At the DFT-PBEsol level, CdMn3Se2Te2 [R3m] (at 0.5 GPa) (remark: not the ground state) shows a DOS within ~0.2 eV of E_F of 0.391 states/eV per atom, a spin polarisation near the Fermi level of -59.54 % and a maximum atom-resolved spin moment of 4.338 Bohr magnetons. At the DFT (r2SCAN) level, Cu2HgSnS3Te [Cm] (remark: doubtful: the average over energy may be far from the value at the Fermi level itself, and can even change the other way) shows a DOS within ~0.2 eV of E_F of 0.036 states/eV per atom. According to DFT-PBEsol, Fe2Co2Pd3 [R3m] (+1.6% biaxial strain in the (0001) plane) has a DOS within ~0.2 eV of E_F of 1.036 states/eV per atom, a spin polarisation near the Fermi level of -65.19 %, a maximum atom-resolved spin moment of 2.875 Bohr magnetons, an E_strained − E_unstrained of 4.143 meV per atom and a ⟨σ_∥⟩ (tension positive) of 3.295 GPa. At the DFT-PBEsol level, Cu4AgIr3 [No. 8] (+1% (001) biaxial strain, out-of-plane dimension fixed) shows a DOS within ~0.2 eV of E_F of 1.072 states/eV per atom, an E_strained − E_unstrained of 4.038 meV per atom and a ⟨σ_∥⟩ (tension positive) of 4.656 GPa.